We ran r²SCAN on the N dopant at the O site of amorphous In-Ga-O with cation ratio In:Ga = 3:1 (at the oxygen site bound to gallium at 1.81 and 1.99 Å and to indium at 2.10 Å before defect formation) (remark: a learned potential made the glass; not checked against measurements, and a related check on crystals missed; a single hole may be bound too weakly; one site in one model; includes a lasting rearrangement of the glass) and found that its effective correlation energy U_eff is -0.43 eV. We ran HSE on O_i in a melt-quenched a-InGaZnO₄ model, dT/dt = -270 K/ps during the quench (at a site where it rests at charge 0 as a peroxide ion, with O bonded to Zn at 1.91 Å, Ga at 2.05 Å, and O bonded to Ga at 1.98 Å, Zn at 1.99 Å) (remark: a learned potential made the glass; not checked against measurements, and a related check on crystals missed; a single hole may be bound too weakly; one site in one model) and found that its effective correlation energy U_eff is 0.00 eV.